Computed values

hybrid DFT (HSE06) run on Zn2(OH)3Cl (space group Pnma) finished: computed energy gap = 4.81 eV
DFT (r2SCAN) run on RbSi2P3 (space group C2/c) finished: total magnetic moment per atom = 0.00 Bohr magnetons per atom
r2SCAN+U run on CuHfNaNd3O28S4Te4 (space group P1, triclinic) finished: G = 29 GPa, elastic modulus (E) = 73 GPa
DFT (r2SCAN) run on aluminum orthovanadate (space group P3_121, trigonal) finished: ΔH_f = -2.83 eV atom⁻¹
r2SCAN+rVV10 run on (CH4)8(CS2) (space group P1, triclinic) finished: mass density = 0.79 g/cm³, energy relative to competing phases = 23 meV/atom, cohesive energy of the solid = 3.71 eV atom⁻¹
r2SCAN+rVV10 run on Na2Zn11S12 (space group P-4m2) finished: total magnetic moment per atom = 0.00 Bohr magnetons per atom
DFT (r2SCAN) run on B3Ni5 (space group I4/mcm, tetragonal) finished: mean atomic volume = 8.4 Å³/atom
DFT (r2SCAN) run on GeO4W (space group Pnna, orthorhombic) finished: total magnetic moment per atom = 0.00 Bohr magnetons per atom
r2SCAN+rVV10 run on AsLu2O8V (space group I-4m2, tetragonal) finished: total magnetic moment per atom = 0.00 Bohr magnetons per atom
r2SCAN+rVV10 run on ordered CdSe0.75S0.25 (space group Pmn2_1, orthorhombic) finished: total magnetic moment per atom = 0.00 Bohr magnetons per atom
r2SCAN+U run on FeLi3NiO8Sc3 (space group R-3m, rhombohedral) finished: total magnetic moment per atom = 0.12 Bohr magnetons per atom
DFT (PBEsol) run on CTi3 (space group R-3m, rhombohedral) finished: mean atomic volume = 13.9 Å³/atom